Calculated properties

crystal	system	functional	remark	result
the reaction CHCCCHCHO* → CHCCCHCO* + H* on Rh(100)	-	rev-vdW-DF2	this method missed its lab check	activation barrier from the adsorbed reactant 0.38 eV
breakup of surface-bound (CH₃)₂NNH₂ into adsorbed N(CH₃)₂ and NH₂ fragments on the (0001) face of ruthenium already carrying 5.9 CH₃ per square nanometer	lateral cell area: 1.02 nm²	r²SCAN+rVV10//rev-vdW-DF2	the same calculation in rev-vdW-DF2 missed its lab check on clean surfaces' barriers	activation barrier from the adsorbed reactant 0.50 eV; energy of the transition state less that on the clean surface, both relative to the gas 1.10 eV
dissociation of adsorbed H₂O into adsorbed OH and H on Mo(321) with 1.2 preadsorbed ethylbenzene molecules per nm²	1.67 nm² cell, PhEt: ethylbenzene	RPBE//rev-vdW-DF2	-	activation barrier from the adsorbed reactant 0.66 eV; reverse activation barrier from the separately adsorbed products 2.35 eV